Ca5Hf4O13 [Cmc2_1, orthorhombic] by DFT (PBEsol) (remark: not checked against measurements) => static dielectric constant (at 0 K) 24.7